2H-MoSe₂ (space group P6₃/mmc) by r2SCAN+rVV10 → min. optical phonon freq. 25 1/cm, highest Γ-point phonon frequency including LO–TO splitting 355 1/cm
rhombohedral ZrNBr (space group R-3m) by r2SCAN+rVV10 → min. optical phonon freq. 86 1/cm, highest Γ-point phonon frequency including LO–TO splitting 664 1/cm
tetragonal Tl₂InTaTe₄ (space group I-42m) by r2SCAN+rVV10 → min. optical phonon freq. 22 1/cm, highest Γ-point phonon frequency including LO–TO splitting 228 1/cm
tetragonal LuNi₂Ge₂ (space group I4/mmm) by DFT (r2SCAN) → min. optical phonon freq. 77 1/cm, highest Γ-point phonon frequency without LO–TO splitting 269 1/cm, partial-Hessian vibrational wavenumber of Lu (other atoms frozen) 86 1/cm
NbO2(ClO2) (space group Cc) by r2SCAN+rVV10 → min. optical phonon freq. 70 1/cm, highest Γ-point phonon frequency including LO–TO splitting 970 1/cm, total width Δω of the hyperbolic spectral ranges 596 1/cm, ω_min of the polar optical modes 70 1/cm
PbGe2Br3Cl3 (space group P31m) by r2SCAN+rVV10 → min. optical phonon freq. -80 1/cm, highest Γ-point phonon frequency including LO–TO splitting 227 1/cm
rock-salt CsF by r2SCAN+rVV10 → min. optical phonon freq. 136 1/cm, width of the range with a negative dielectric constant within the 30–330 cm⁻¹ window 111 1/cm
rhombohedral KPb₃SbTe₅ (space group R3m) by r2SCAN+rVV10 → min. optical phonon freq. 26 1/cm, highest Γ-point phonon frequency including LO–TO splitting 160 1/cm
tetragonal NaPb₂NdS₄ (space group P4/mmm) by r2SCAN+rVV10 → min. optical phonon freq. 22 1/cm, ω_min of the polar optical modes 22 1/cm, width of the range with a negative dielectric constant within the 30–330 cm⁻¹ window 100 1/cm
orthorhombic PdGeS (space group Pca2₁) by r2SCAN+rVV10 → min. optical phonon freq. 113 1/cm, highest Γ-point phonon frequency including LO–TO splitting 358 1/cm
monoclinic AgPb₂InS₄ (space group C2/m) by r2SCAN+rVV10 → min. optical phonon freq. 31 1/cm, highest Γ-point phonon frequency including LO–TO splitting 276 1/cm
tetragonal K₄OBr₂ (space group I4/mmm) by r2SCAN+rVV10 → min. optical phonon freq. 53 1/cm, highest Γ-point phonon frequency including LO–TO splitting 350 1/cm, frequency of K vibrating in phase with its periodic images 126 1/cm